With DFT-r2SCAN, we obtain for ScMgNiRu (F4̄3m, no. 216) an ε2^inter(3 eV) of 12 and an ε2^inter(5 eV) of 7.7.

Calculations on SrIr₃Sn₂ (P6/mmm, no. 191) with DFT-r2SCAN yield an ε2^inter(3 eV) of 8.2 and an ε2^inter(5 eV) of 5.8.

Calculations on CaPt₄In₆ (I4̄2m, no. 121) with DFT-r2SCAN yield an ε2^inter(0.5 eV) of 18, an ε2^inter(0.75 eV) of 12, an ε2^inter(1 eV) of 9.8, an ε2^inter(1.25 eV) of 12, an ε2^inter(1.5 eV) of 18 and an ε2^inter(2 eV) of 17.

Calculations on Ca₅In₄Al (P4/mmm, no. 123) with DFT-r2SCAN yield an ε2^inter(0.5 eV) of 6.3, an ε2^inter(0.75 eV) of 7.9, an ε2^inter(1 eV) of 12, an ε2^inter(1.25 eV) of 15, an ε2^inter(1.5 eV) of 20 and an ε2^inter(2 eV) of 12.

With r2SCAN+rVV10, we obtain for Mg₂InBi (P2₁/m, no. 11) an ε2^inter(0.5 eV) of 46, an ε2^inter(0.75 eV) of 40, an ε2^inter(1 eV) of 41, an ε2^inter(1.25 eV) of 37, an ε2^inter(1.5 eV) of 35 and an ε2^inter(2 eV) of 36.

Calculations on Pt₂AuB (R3m, no. 160) with DFT-r2SCAN yield an ε2^inter(0.5 eV) of 11, an ε2^inter(0.75 eV) of 26, an ε2^inter(1 eV) of 28, an ε2^inter(1.25 eV) of 27, an ε2^inter(1.5 eV) of 27 and an ε2^inter(2 eV) of 20.

Calculations on AgCo₅S₈ (F4̄3m, no. 216) with DFT-r2SCAN yield an ε2^inter(3 eV) of 9.7 and an ε2^inter(5 eV) of 4.9.

With DFT-r2SCAN, we obtain for Y₃Ir₂Si₃ (Cmcm, no. 63) an ε2^inter(0.5 eV) of 25, an ε2^inter(0.75 eV) of 22, an ε2^inter(1 eV) of 23, an ε2^inter(1.25 eV) of 22, an ε2^inter(1.5 eV) of 20 and an ε2^inter(2 eV) of 15.

With DFT-r2SCAN, we obtain for Sr₂CuS₃ (Immm, no. 71) an ε2^inter(0.5 eV) of 0.00, an ε2^inter(0.75 eV) of 0.02, an ε2^inter(1 eV) of 0.46, an ε2^inter(1.25 eV) of 0.45, an ε2^inter(1.5 eV) of 0.36 and an ε2^inter(2 eV) of 0.74.

With DFT-r2SCAN, we obtain for RuRh₆Pd (P4/mmm, no. 123) an ε2^inter(0.5 eV) of 234, an ε2^inter(0.75 eV) of 147, an ε2^inter(1 eV) of 87, an ε2^inter(1.25 eV) of 61, an ε2^inter(1.5 eV) of 47 and an ε2^inter(2 eV) of 31.

Calculations on Ca₂RhZn₂ (Immm, no. 71) with DFT-r2SCAN yield an ε2^inter(0.5 eV) of 47, an ε2^inter(0.75 eV) of 32, an ε2^inter(1 eV) of 25, an ε2^inter(1.25 eV) of 21, an ε2^inter(1.5 eV) of 14 and an ε2^inter(2 eV) of 14.

With DFT-r2SCAN, we obtain for MoRu₆Al₅ (Cmmm, no. 65) an ε2^inter(0.5 eV) of 47, an ε2^inter(0.75 eV) of 25, an ε2^inter(1 eV) of 17, an ε2^inter(1.25 eV) of 13, an ε2^inter(1.5 eV) of 12 and an ε2^inter(2 eV) of 18.

With DFT-r2SCAN, we obtain for PtVS₂ (P6₃/mmc, no. 194) an ε2^inter(0.5 eV) of 23, an ε2^inter(0.75 eV) of 17, an ε2^inter(1 eV) of 13, an ε2^inter(1.25 eV) of 12, an ε2^inter(1.5 eV) of 13 and an ε2^inter(2 eV) of 14.

With r2SCAN+rVV10, we obtain for La6ScSe8 (Fm-3m) an ε2^inter(0.5 eV) of 13, an ε2^inter(0.75 eV) of 9.5, an ε2^inter(1 eV) of 3.7, an ε2^inter(1.25 eV) of 1.3, an ε2^inter(1.5 eV) of 1.3 and an ε2^inter(2 eV) of 2.2.

With DFT-r2SCAN, we obtain for TiIrAl (P6̄2m, no. 189) an ε2^inter(3 eV) of 16 and an ε2^inter(5 eV) of 12.

Calculations on La₂AgAl₇ (P4̄m2, no. 115) with DFT-r2SCAN yield an ε2^inter(3 eV) of 17 and an ε2^inter(5 eV) of 7.1.

With DFT-r2SCAN, we obtain for BaMg₄Ge₃ (P4/mmm, no. 123) an ε2^inter(0.5 eV) of 2.6, an ε2^inter(0.75 eV) of 2.4, an ε2^inter(1 eV) of 2.3, an ε2^inter(1.25 eV) of 6.7, an ε2^inter(1.5 eV) of 13 and an ε2^inter(2 eV) of 16.

Calculations on TaW₂ (I4/mmm, no. 139) with DFT-r2SCAN yield an ε2^inter(3 eV) of 20 and an ε2^inter(5 eV) of 18.

Calculations on Rh2SnSb (Pmc21) with DFT-r2SCAN yield an ε2^inter(3 eV) of 15 and an ε2^inter(5 eV) of 12.

Calculations on YSc₂Pd₉ (P4/mmm, no. 123) with DFT-r2SCAN yield an ε2^inter(0.5 eV) of 6.1, an ε2^inter(0.75 eV) of 8.5, an ε2^inter(1 eV) of 12, an ε2^inter(1.25 eV) of 4.6, an ε2^inter(1.5 eV) of 8.3 and an ε2^inter(2 eV) of 21.

With DFT-r2SCAN, we obtain for MgRhPdCu (F4̄3m, no. 216) an ε2^inter(0.5 eV) of 38, an ε2^inter(0.75 eV) of 40, an ε2^inter(1 eV) of 33, an ε2^inter(1.25 eV) of 24, an ε2^inter(1.5 eV) of 23 and an ε2^inter(2 eV) of 21.

With DFT-r2SCAN, we obtain for Y3MgSc3Se8 (R-3m) an ε2^inter(3 eV) of 0.35 and an ε2^inter(5 eV) of 8.7.

Calculations on LaRuGeO (P4/nmm, no. 129) with r2SCAN+rVV10 yield an ε2^inter(0.5 eV) of 17, an ε2^inter(0.75 eV) of 13, an ε2^inter(1 eV) of 14, an ε2^inter(1.25 eV) of 8.1, an ε2^inter(1.5 eV) of 4.5 and an ε2^inter(2 eV) of 5.0.

With DFT-r2SCAN, we obtain for YbGa₅ (I4/mmm, no. 139) an ε2^inter(0.5 eV) of 52, an ε2^inter(0.75 eV) of 49, an ε2^inter(1 eV) of 33, an ε2^inter(1.25 eV) of 36, an ε2^inter(1.5 eV) of 37 and an ε2^inter(2 eV) of 27.